Formula  Method  Remark  Nearest surface Ru distance from adsorbate Al [Å]  Shortest Al_ads–Al_surf distance [Å]  Nearest surface Ru distance from adsorbate C [Å]  Nearest surface Ru distance from adsorbate N [Å]  Length of the longest C-C bond within the adsorbed species [Å]  Al-C bond length of the adsorbed species [Å]
Al(N(CH3)2)(EtCp) adsorbed on Al/Ru-terminated RuAl(110)  rev-vdW-DF2  an adsorbate's ring lies on the surface, and has nearly left its metal; some starts fell apart, so it may be short-lived  2.46  2.58  2.23  2.30  1.53  2.07